Task: estimate the optB88-vdW result for a neutral Cu-on-In antisite (Cu_In) in trigonal Y3Cu2In3 [P31m, No. 157] (24-atom supercell, referenced to the pure elements) (remark: doubtful: it includes the strain energy of another functional's geometry).
Answer: formation energy 0.71 eV

Task: estimate the r2SCAN result for a neutral Ca vacancy (8-fold site) in Ca3Ga3Si [P-1] (28-atom cell).
Answer: mean outward shift of the defect site's first shell of neighbours 0.004 Å and largest shift of a host atom 0.369 Å

Q: What does r2SCAN give for a neutral Ni-on-Ti antisite in TiNi2Ga [P4/mmm] (32-atom cell)?
A: The mean outward shift of the defect site's first shell of neighbours is -0.003 Å and the largest shift of a host atom is 0.131 Å.

Task: estimate the r2SCAN+D3(BJ)-ATM+SOC result for a substitutional Mg impurity at the Mo site (Mg_Mo) in rhombohedral MoAl5 [R-3c, No. 167] (1 out of 8).
Answer: density of states within about 0.4 eV of the Fermi level 0.287 states/eV per atom

Task: estimate the PBEsol result for orthorhombic ScAgSnS3 [Cmcm, No. 63].
Answer: lattice constant a 3.730 Å, lattice constant b 13.69 Å, lattice constant c 10.09 Å, density 4.739 g/cm³, mean distance to the nearest neighbour 2.484 Å and shortest distance between two atoms 2.374 Å

Task: estimate the WC result for the orthorhombic Co2PtNi4 (100) surface [Imm2, No. 44] (film 6.3 angstroms in thickness).
Answer: density of states within about 0.2 eV of the Fermi level 1.315 states/eV per atom, spin polarisation near the Fermi level -72.35 % and largest spin moment on one atom 2.041 μB

Q: What does PBEsol give for a neutral Ge vacancy in Sc3Ag4Ge2 [P31m] (27-atom cell)?
A: The density of states within about 0.4 eV of the Fermi level is 0.546 states/eV per atom.

Q: What does LDA give for the rhombohedral IrPt3Ni3 (10-11) surface [R-3, No. 148] (film 11.0 angstroms in thickness)?
A: The density of states within about 0.2 eV of the Fermi level is 1.827 states/eV per atom, the spin polarisation near the Fermi level is -20.81 % and the largest spin moment on one atom is 0.626 μB.

Task: estimate the PET-OMat-S (machine-learned potential) result for a neutral Al-on-Rh antisite (Al_Rh) in trigonal RhCu2Al3 [P-3m1, No. 164] (36-atom supercell, referenced to the pure elements).
Answer: formation energy 2.89 eV

Q: What does r2SCAN give for a neutral Bi-on-Sr antisite (Bi_Sr) in triclinic SrCuBiSe3 [P-1, No. 2] (supercell of 36 atoms)?
A: The mean outward shift of the defect site's first shell of neighbours is -0.072 Å and the largest shift of a host atom is 0.647 Å.

Task: estimate the r2SCAN result for the rhombohedral In4P3As (11-20) surface [R3m, No. 160] (film 8.4 angstroms in thickness).
Answer: ionization energy 5.38 eV

Task: estimate the PBEsol result for a substitutional As impurity at the S site (As_S) in orthorhombic BaIn2S2Se2 [Cccm, No. 66] (1 out of 8) (remark: doubtful).
Answer: computed widest gap near the Fermi level 1.323 eV

Task: estimate the optB88-vdW result for W substituting for Nb in NbV2 [Fd-3m] (1 in 8) (remark: doubtful: it includes the strain energy of another functional's geometry).
Answer: substitution energy -0.06 eV

Task: estimate the r2SCAN+D3(BJ)-ATM+SOC result for the orthorhombic Y6In5Ga (100) surface [Cmmm, No. 65] (film 7.8 angstroms in thickness).
Answer: density of states within about 0.2 eV of the Fermi level 1.025 states/eV per atom

Task: estimate the r2SCAN+rVV10 result for a neutral S monovacancy (V_S) in triclinic MnC2N2S2 [P-1, No. 2] (28-atom supercell, referenced to the pure elements).
Answer: formation energy 1.56 eV

Q: What does PBEsol give for a neutral Y vacancy (next to 8 Cu and 4 Si) in Y2Cu3Si [Fmmm] (36-atom cell)?
A: The density of states within about 0.4 eV of the Fermi level is 0.589 states/eV per atom.

Q: What does r2SCAN give for tetragonal Fe4Sn3Ge [P4/mmm, No. 123]?
A: The volume is 14.0 Å³/atom.

Task: estimate the r2SCAN result for orthorhombic HfZrIn2N4 [Imma, No. 74].
Answer: formation energy -0.85 eV/atom

Q: What does r2SCAN give for a substitutional Mg impurity at the Zn site (Mg_Zn) in rhombohedral Sc4AgZn2In [R-3m, No. 166] (1 out of 8)?
A: The density of states within about 0.4 eV of the Fermi level is 0.762 states/eV per atom.

Task: estimate the r2SCAN result for a neutral Ge interstitial in Ca2Ir3PdGe4 [P-4m2] (30-atom cell).
Answer: density of states within about 0.4 eV of the Fermi level 0.449 states/eV per atom

Task: estimate the SevenNet-l3i5 (machine-learned potential) result for tetragonal Ti2CoCu [P4mm, No. 99] (remark: doubtful: it relaxed to a cell whose proportions differ from the given one's by over 8%).
Answer: lowest optical phonon at the zone centre (negative if imaginary) 157.5 cm⁻¹

Q: What does PBEsol+SOC give for the rocksalt plutonium telluride (110) surface (film 6.5 angstroms in thickness)?
A: The work function is 3.05 eV.

Q: What does r2SCAN give for the (100) surface of RhAg2Zn5 [I4/mmm] (9.8 Å film)?
A: The work function is 4.43 eV.

Task: estimate the N12 result for a neutral Sc monovacancy (V_Sc) (site 2 of 2) in monoclinic Sc3In3Ga2N8 [P2/m, No. 10] (32-atom supercell, referenced to the pure elements).
Answer: formation energy 7.37 eV

Task: estimate the vdW-DF2 result for a neutral C monovacancy (V_C) (next to 3 Si) in triclinic Sn2Si4C3Ge3 [P1, No. 1] (supercell of 24 atoms).
Answer: density of states within about 0.4 eV of the Fermi level 0.201 states/eV per atom

Task: estimate the PBEsol result for trigonal Co2NiCu [P3m1, No. 156].
Answer: lattice constant a 2.465 Å, lattice constant c 8.071 Å, density 9.390 g/cm³, mean distance to the nearest neighbour 2.424 Å and shortest distance between two atoms 2.394 Å

Task: estimate the r2SCAN+rVV10 result for the tetragonal KNa2CrO4 (100) surface [I-42m, No. 121] (film 11.5 angstroms in thickness).
Answer: largest spin moment on one atom 0.846 μB

Task: estimate the optB88-vdW result for the rhombohedral Y2Pd6B (0001) surface [R-3m, No. 166] (film 18.5 angstroms in thickness).
Answer: work function 4.14 eV

Task: estimate the r2SCAN result for neutral C at an interstitial site (C_i) in orthorhombic Sc14HfTi [Amm2, No. 38] (32-atom supercell, referenced to the pure elements).
Answer: formation energy -1.55 eV

Q: What does PBEsol give for a neutral Hf monovacancy (V_Hf) (12-fold site) in monoclinic Hf5Zr3N2 [C2/c, No. 15] (40-atom supercell, referenced to the pure elements)?
A: The formation energy is 2.74 eV.

Q: What does r2SCAN+rVV10 give for Ag substituting for Cu in Zr3NiCu2Al3 [P31m] (1 in 6)?
A: The density of states within about 0.4 eV of the Fermi level is 0.519 states/eV per atom.

Task: estimate the PET-OMat-S (machine-learned potential) result for tetragonal NbAu [P4/mmm, No. 123] (remark: without LO-TO splitting).
Answer: highest zone-center phonon frequency 176 cm-1